Calculated properties

| Formula | System | Functional | Remark | Result |
|---|---|---|---|---|
| clean TiN(100) | reaction [C6H6N]* + RuCpEt(CO)2 → Et* + [C6H6N]Ru(C5H5)(CO)2 (RuCpEt(CO)2 = dicarbonyl(cyclopentadienyl)(ethyl)ruthenium) at a full inhibitor layer of aniline (bound by aniline → C6H6N* + ½ H2; 4.5 per nm²), 1.78 nm² surface unit cell, gas-phase pressure of 10 Pa | transition-state theory on r2SCAN+rVV10 | not checked against measurements; from a constrained structure, not a true saddle; the final products' energy is unknown; with estimated vibrations | log10(net TOF / s⁻¹) at 150 °C, without competing reactions -69.5; log10(net TOF / s⁻¹) at 250 °C, without competing reactions -56.6; log10(net TOF / s⁻¹) at 350 °C, without competing reactions -47.9 |
| monoclinic HfO2(001) (aminated, bridging NH2: 3.8 nm⁻², bridging OH: 3.8 nm⁻²) | reaction O-H* + HfCl4 → O-HfCl3* + HCl at a full inhibitor layer of butanethiol (bound by BuSH + NH2* → C4H9S* + NH3; 3.8 per nm²), less one molecule per cell,, 1.06 nm² surface unit cell, gas-phase pressure of 10 Pa | transition-state theory on HSE06-D3(BJ)//r2SCAN+rVV10 | not checked against measurements; no saddle was found; the products lie above the transition state; the slab has a lower form; with estimated vibrations | log10 of the reactive uptake coefficient at 250 °C 0.0 |
| W(110) (clean surface) | reaction MoF6 → MoF5* + F* at a full inhibitor layer of (dimethylamino)trimethylsilane (bound by SiMe3(NMe2) → SiC5H14N* + ½ H2; 2.0 per nm²), 1.48 nm² surface unit cell, gas-phase pressure of 10 Pa | transition-state theory on r2SCAN+rVV10 | not checked against measurements; an unconfirmed saddle; the inhibitors move aside, over an unknown barrier; with estimated vibrations | log10(net TOF / s⁻¹) at 250 °C, without competing reactions 4.2; log10(net TOF / s⁻¹) at 400 °C, without competing reactions 4.1; log10(net TOF / s⁻¹) at 550 °C, without competing reactions 4.1 |
| methylated amorphous SiO2 (a model of SiOCH), with 2.8 Si-CH3 and 1.4 OH per nm² | TiI4 adsorbed on a full inhibitor layer of (dimethylamino)trimethylsilane (bound by SiMe3(NMe2) + H* → SiC3H9* + C2H7N; 0.7 per nm²), 1.45 nm² cell, gas at 10 Pa | transition-state theory on HSE06-D3(BJ)//r2SCAN+rVV10 | not checked against measurements; one patch of a glass that a learned potential made; the slab may have a lower form; with estimated vibrations | log10 of the equilibrium site occupancy (fraction of sites) by the intact molecule at 400 °C, neglecting reactions -7.3 |
| (0001) surface of wurtzite CoO bearing 5.7 bridging OH groups per square nanometre, representing cobalt native oxide | reaction C6H11* + H2O → C6H12O + H* at a full inhibitor layer of 3-hexyne (bound by hexyne + H* → C6H11*; 2.8 per nm²), 1.40 nm² surface unit cell, gas-phase pressure of 10 Pa | transition-state theory on r2SCAN+rVV10 | this method missed its lab check on layers' densities and losses; a higher saddle may lie on the way; a lower path may exist; includes a rearrangement of the surface; with estimated vibrations | base-10 logarithm of the Arrhenius A factor for reaction from the adsorbed precursor state in s⁻¹ at 250 °C 13.4; log10 of the forward rate constant from the adsorbed state (s⁻¹) at 250 °C -6.9 |
| a-Si3N4 with 4.3 F/nm² and 4.3 NH/nm² | reaction Ru(EtCp)2 → Ru(EtCp)* + EtCp* (opening one of the surface's Si-N bonds; Ru(EtCp)2 = bis(ethylcyclopentadienyl)ruthenium), 1.16 nm² of surface per supercell | rev-vdW-DF2//r2SCAN+rVV10 | r2SCAN+rVV10 missed its lab check on barriers; crowded by its periodic images; its edge-sharing tetrahedra may be unusually reactive; one patch of a glass that a learned potential made; the slab has a lower form | transition-state energy relative to the adsorbed state 2.88 eV |
| amorphous Al2O3 with 7.2 OH/nm² | reaction GaCl3 → GaCl2* + Cl* at a full inhibitor layer of aniline (bound by aniline + OH* → C6H6N* + H2O; 4.5 per nm²), 1.11 nm² of surface per supercell | r2SCAN+rVV10 | not checked against measurements; in the adsorbed product the ligand only bridges to the surface; one patch of a glass that a learned potential made; the slab has a lower form | ΔE_rxn (separated reactants → adsorbed products) -0.05 eV |
| Cu(111) (clean surface) | reaction CCTBA → Co2(CO)5(C6H10)* + CO* (CCTBA = dicobalt hexacarbonyl tert-butylacetylene) at a full inhibitor layer of aniline (bound by aniline → C6H6N* + ½ H2; 5.4 per nm²), less one molecule per cell,, 1.48 nm² surface unit cell, gas-phase pressure of 10 Pa | transition-state theory on rev-vdW-DF2//r2SCAN+rVV10 | not checked against measurements; a higher saddle may lie on the way; a surface atom is drawn up, over an unknown barrier; an unconfirmed saddle; with estimated vibrations | Arrhenius activation energy of the surface reaction starting from the adsorbed state at 250 °C 2.88 eV; log10 of the forward rate constant from the adsorbed state (s⁻¹) at 250 °C -13.1; base-10 logarithm of the per-site forward rate in s⁻¹ at 250 °C, assuming no reverse reaction -21.9 |